Simulation summary

r2SCAN+U+V run on cubic Rb2CoPdF6 [#225], element: Pd finished: mean Hubbard parameter U from r2SCAN linear-response calculations = 4.63 eV, r2SCAN linear-response inter-site V averaged over the ligands = 1.50 eV
r2SCAN+U+V run on CsCoO2 [I-42d], element: Co finished: mean Hubbard parameter U from r2SCAN linear-response calculations = 6.75 eV, r2SCAN linear-response inter-site V averaged over the ligands = 1.90 eV
r2SCAN+U+V run on cubic RbMnBr3 [#221], element: Mn finished: mean Hubbard parameter U from r2SCAN linear-response calculations = 4.77 eV, r2SCAN linear-response inter-site V averaged over the ligands = 0.25 eV
r2SCAN+U+V run on KNiCrF6 [F-43m], element: Cr finished: mean Hubbard parameter U from r2SCAN linear-response calculations = 5.51 eV, r2SCAN linear-response inter-site V averaged over the ligands = 1.79 eV
r2SCAN+U+V run on tetragonal Mn2FeOF5 [#113], element: Mn finished: mean Hubbard parameter U from r2SCAN linear-response calculations = 5.37 eV, r2SCAN linear-response inter-site V averaged over the ligands = 1.19 eV
r2SCAN+U+V run on FeOCl [Pmmn], element: Fe finished: mean Hubbard parameter U from r2SCAN linear-response calculations = 4.77 eV, r2SCAN linear-response inter-site V averaged over the ligands = 0.58 eV